Simulation summary

Task: estimate the HSEsol+SOC result for Al2Cu6B (Fm-3m).
Answer: near-Fermi-level density of states (DOS, window half-width ≈ 0.2 eV) 0.186 states/eV per atom